[r²SCAN with half a core hole] a-In-Zn-O (cation ratio In:Zn = 2:1), O atom (neighbours Zn at 1.90 Å (which has 4 O), In at 2.18 Å (5 O), In at 2.22 Å (6 O), In at 2.40 Å (6 O)), defect-free, melt-quenched sample 7, broadened by 1 eV, energy scale aligned to the experimental peak of ZnO (remark: such values missed their lab check; a learned potential made the glass): photon energy at which the O K-edge absorption cross section first reaches 0.25 Mb = 531.47 eV, normalized first moment of the O K-edge XAS spectrum over 528–548 eV = 538.25 eV, X-ray absorption peak energy Ep (O K edge, 1st of 4 peaks) = 533.5 eV, O K-edge NEXAFS peak energy (2nd peak out of 4) = 536.8 eV, O K-edge XAS peak energy E_peak (3rd of 4) = 544.2 eV, O K-edge XAS peak position (4th of 4 peaks) = 546.6 eV
[r²SCAN] interstitial H in amorphous In-Ge oxide (In:Ge = 5:1), charge +1, as a hydroxyl whose O is bonded to In at 2.16 Å, In at 2.22 Å, In at 2.24 Å, with the next O 1.76 Å from H (remark: a learned potential made the glass; this method's wavenumbers just missed their lab check): O-H stretching frequency in the harmonic approximation = 3362 1/cm, R_O-H = 0.983 angstrom, Bader charge of H = 0.62 e